First-principles data

* monoclinic AlCd<sub>2</sub>BiO<sub>6</sub> in P2<sub>1</sub>/c, no. 14: HSE06 hybrid DFT calculated VBM–CBM gap 2.00 eV
* MgGa2GeN4 in I-42m: HSE06 (on a learned potential's structures, which DFT didn't relax again where its forces were small, with any size correction from that potential's own relaxations, and in HSE06's lattice) HSE06 migration barrier of interstitial Cu along the lowest-energy path 1.058 eV
* orthorhombic SnHgAg<sub>2</sub>S<sub>4</sub> in Pmn2<sub>1</sub>, no. 31, interstitial N: the study of a defect (r2SCAN+rVV10, against HSE06's band edges) ΔH<sub>f</sub> of the defect at E<sub>F</sub> = E<sub>VBM</sub> + E<sub>g</sub>/2 in its most favorable growth limit 3.40 eV, interstitial formation energy at mid-gap (elemental reference) 2.37 eV
* tetragonal ScB<sub>4</sub> in P4/mbm, no. 127: DFT-LDA V/N 9.0 A^3/atom
* tetragonal Pr<sub>3</sub>Si<sub>6</sub>N<sub>11</sub>(110) surface in P4bm, no. 100: DD-RSH-CAM, as a correction to r2SCAN+rVV10 (remark: 4f levels left out) E<sub>vac</sub> − E<sub>VBM</sub> (DD-RSH-CAM) 4.24 eV, EA (DD-RSH-CAM) -0.41 eV
* inverse spinel zinc orthostannate in Imma, no. 74, interstitial N: r2SCAN, against HSE06's band edges donor ionisation energy (E<sub>C</sub> − E<sub>D</sub>) 1.12 eV, depth of the defect's deepest level from the nearer band edge 1.12 eV
* tetragonal NiThSi in I4<sub>1</sub>md, no. 109: r2SCAN meta-GGA V/N 19.4 A^3/atom
* monoclinic ZnCd<sub>5</sub>O<sub>6</sub> in C2/m, no. 12: r2SCAN meta-GGA net magnetic moment μ 0.00 Bohr magnetons per atom
* LiNbO3-type ZnSnO3 in R3c: r2SCAN+rVV10, averaged at 300 K average effective mass of holes 3.38 m₀
* orthorhombic Sn<sub>4</sub>RhSr(010) surface in Cmcm, no. 63: RPBE non-dissociative CO<sub>2</sub> adsorption energy with the RPBE functional -0.13 eV
* trigonal Ga<sub>2</sub>Sb<sub>2</sub>Te<sub>5</sub> in P-3m1, no. 164: DFT-LDA formation energy from the elements -0.13 eV atom⁻¹
* rhombohedral In<sub>8</sub>Sc<sub>7</sub>AuF<sub>48</sub> in R-3, no. 148: PBE0 calculated VBM–CBM gap 3.90 eV
* cubic Ca<sub>3</sub>SrO<sub>4</sub>(100) surface in Pm-3m, no. 221: r2SCAN meta-GGA ΔE<sub>ads</sub>(NH<sub>3</sub>) at a metal/metalloid cation site -0.55 eV
* chalcopyrite lithium aluminum telluride: r2SCAN+rVV10 formation energy from the elements -0.83 eV atom⁻¹
* Ge64O in Cm, no spin: r2SCAN+rVV10 ρ 5.31 g/cm^3, atomisation energy per atom 4.06 eV atom⁻¹
* orthorhombic Sn<sub>4</sub>Pr<sub>3</sub>Li<sub>4</sub> in Immm, no. 71: r2SCAN meta-GGA formation energy from the elements -0.75 eV atom⁻¹
* Rh2CdGe in Fm-3m: r2SCAN meta-GGA bulk modulus B<sub>0</sub> 181 GPa
* monoclinic InScS<sub>3</sub>(110) surface in C2/m, no. 12: r2SCAN+rVV10 specific surface energy 0.65 J/m^2
* monoclinic CuBa<sub>2</sub>O<sub>2</sub>I in P2<sub>1</sub>/m, no. 11: derived from HSE06, and from the study of self-trapping (r2SCAN, with the carrier's self-interaction removed), with any spin-orbit correction calculated energy gap, corrected for any spin-orbit coupling, minus the depth of the self-trapped hole (STH) state measured from the VBM 2.75 eV
* cubic AlSc<sub>3</sub>O(211) surface in Pm-3m, no. 221: r2SCAN meta-GGA specific surface energy 1.56 J/m^2
* monoclinic NdIO<sub>5</sub> in C2/c, no. 15, Cl-for-O substitution: r2SCAN, against HSE06's band edges (remark: 4f levels left out) donor ionisation energy (E<sub>C</sub> − E<sub>D</sub>) 1.19 eV, acceptor CTL w.r.t. VBM 1.87 eV, depth of the defect's deepest level from the nearer band edge 1.19 eV
* Cd24Be7PdSe32 in P-43m: r2SCAN+rVV10 (remark: the magnetic order is undecided) largest site-resolved magnetic moment 0.82 μB, magnetization 0.01 T, modulus of the electron spin polarization P(E<sub>F</sub>) 100 %
* HfTiCu in P4/nmm: r2SCAN meta-GGA ρ 9.54 g/cm^3, energy relative to the most stable decomposition products 11 meV per atom, atomisation energy per atom 5.10 eV atom⁻¹, density of states at the Fermi level 0.47 per eV per atom
* rhombohedral GaFe<sub>8</sub> in R-3, no. 148: r2SCAN meta-GGA formation energy from the elements -0.06 eV atom⁻¹
* monoclinic WSrN<sub>3</sub>(100) surface in P2<sub>1</sub>/c, no. 14: r2SCAN meta-GGA (remark: may be polar) specific surface energy 0.65 J/m^2
* C14 Al<sub>2</sub>Hf in P6<sub>3</sub>/mmc, no. 194: r2SCAN meta-GGA particle elongation (Gibbs–Wulff construction) 1.03, ECS flatness 1, fraction of the Wulff shape covered by the predominant {hkl} family 25 %, Wulff-shape surface energy Σγ_hkl A<sub>hkl</sub>/ΣA_hkl 1.79 J/m^2, nanoparticle formation energy (size 5 nm) -0.278 eV atom⁻¹, Wulff shape sphericity Ψ 0.98
* rhombohedral Cd<sub>3</sub>Cu<sub>2</sub>P<sub>10</sub>(10-14) surface in R3m, no. 160: r2SCAN+rVV10 (remark: may be polar) specific surface energy 0.90 J/m^2
* Mn2Pd3 in I4/mmm, (001) surface: r2SCAN meta-GGA specific surface energy 1.40 J/m^2
* tetragonal Al<sub>5</sub>IrZr(112) surface in P4/mmm, no. 123: the study of adsorption in HSE06+D4 (starting from r2SCAN's structures) energy change on hydrogen adsorption using the HSE06 hybrid functional with Grimme's D4 dispersion -1.00 eV, energy change on sulfur adsorption using the HSE06 hybrid functional with Grimme's D4 dispersion -2.57 eV, E<sub>ads</sub>(H) − E<sub>ads</sub>(S) (HSE06+D4) 1.56 eV
* orthorhombic MoVKO<sub>6</sub> in Pnma, no. 62: r2SCAN meta-GGA bulk modulus B<sub>0</sub> 42 GPa
* orthorhombic BiLa<sub>3</sub>Se<sub>6</sub> in Pnnm, no. 58: r2SCANh calculated minimum vertical gap between the valence and conduction bands 1.57 eV, calculated band-gap energy (incl. SOC) 1.50 eV, ρ 6.44 g/cm^3, energy relative to the most stable decomposition products 11 meV per atom
* PbTe3 in P4/mmm: HSE06+D3 formation energy from the elements -0.14 eV atom⁻¹